Simulation summary

We ran r²SCAN+rVV10 on a surface Ga atom (bonded to 3 As, and to S of the adsorbate; 0.6 Å below the adsorbate-free surface's top heavy atom) beside intact adsorbed EtSH on clean In0.5Ga0.5As(110) (adsorbed at an areal density of 0.69/nm²) (remark: the alloy is an ordered stand-in) and found that its smallest bond length d(Ga–As) is 2.46 angstrom, its max. Ga-As bond distance is 2.47 angstrom and its Ga(surface)-S(adsorbate) bond distance is 2.50 angstrom.
We ran r²SCAN+rVV10 on a surface Ga atom (bonded to 3 As, and to O of the adsorbate; 0.4 Å below the adsorbate-free surface's top heavy atom; one of 2 alike) beside intact adsorbed O3 on clean GaAs(110) (adsorbed at an areal density of 0.74/nm²) (remark: at best metastable, as a reacted form is lower; a bond of the surface opens) and found that its smallest bond length d(Ga–As) is 2.45 angstrom, its max. Ga-As bond distance is 2.55 angstrom and its Ga(surface)-O(adsorbate) bond distance is 2.08 angstrom.